{"formula": "the Σ21 (4-21)[11-2] symmetric tilt grain boundary in rock-salt TaC", "xc": "r2SCAN", "maximum interstitial hole radius (hole center to nearest nucleus) [Å]": 2.17}
{"formula": "RuAl", "sg": "Pm-3m", "case": "free-standing (110) slab, 0.63 nm thick,, 3 atomic layers, with 7.9 N atoms/nm² adsorbed in an ordered layer on the top face", "xc": "PBEsol on rescaled r²SCAN geometries", "electronic density of states D(E_F) per atom of the conducting material [states/(eV atom)]": 0.706}
{"formula": "Mo(acac)3/SiH(CH3)3 thermal ALD process for Mo on Mo(110)", "case": "doses: 10 Pa for 2 s then 100 Pa for 10 s, with 5 s purges, acac: acetylacetonate", "xc": "a mean-field microkinetic model on r²SCAN+rVV10//rev-vdW-DF2 (worse than guessing on published processes)", "remark": "this model missed its lab check; the precursor already loosens a ligand as it lands; the model has no sink for the precursor's carbon, so any that stays limits growth; no growth of Mo, with solid C favoured; that may be false, as this functional puts deposition too far uphill", "net number of Mo atoms deposited per unit area per cycle at 200 °C [atoms/nm²]": 0.00, "net number of Mo atoms deposited per unit area per cycle at 300 °C [atoms/nm²]": 0.00}
{"formula": "a free-standing (001) film of 6 cation layers cut from tetragonal (P42/nmc) HfO2", "case": "indexed on a 3.6 × 3.6 × 5.2 Å cell, at +1.5% biaxial strain, bare", "xc": "r²SCAN+rVV10", "remark": "not checked against measurements; it may have no barrier to the lower form; only metastable", "average cation Bader charge in cation layer 1 from the surface (averaged over both surfaces) [e]": 2.58, "average cation Bader charge in cation layer 2 from the surface (averaged over both surfaces) [e]": 2.64, "average cation Bader charge in cation layer 3 from the surface (averaged over both surfaces) [e]": 2.66}
{"formula": "gaseous PI2⁺", "case": "singlet, cation of: phosphorus diiodide", "xc": "ωB97X-D3(BJ)", "phosphorus–iodine distance (centre to ligand) [Å]": 2.298, "I–P–I angle [°]": 106}
{"formula": "amorphous indium gallium zinc oxide with an atomic ratio of In:Ga:Zn = 3:1:2", "case": "Ga atom (bonded to 4 O at 1.80 to 1.87 Å), defect-free, quenched sample 1", "xc": "HSE06 on r²SCAN geometries", "remark": "such values missed their lab check; a learned potential made the glass", "C_Q (e²qQ/h) of ⁷¹Ga [MHz]": -17.6}
{"formula": "gaseous LaH", "case": "name: lanthanum monohydride", "xc": "ωB97M-V//ωB97X-D3(BJ)", "remark": "spin-contaminated", "energy of the relaxed anion relative to the anion at the neutral geometry [eV]": -0.02}
{"formula": "wurtzite GaN with In on 33.3% of the cation sites", "case": "(0001) film at -1% biaxial strain, one quasi-random Ga32In16N48 cell", "xc": "r²SCAN+rVV10", "crystal density [g/cc]": 6.612, "effective polar phonon frequency normal to the c axis [cm^-1]": 529, "effective polar phonon frequency for E ∥ c [cm^-1]": 505}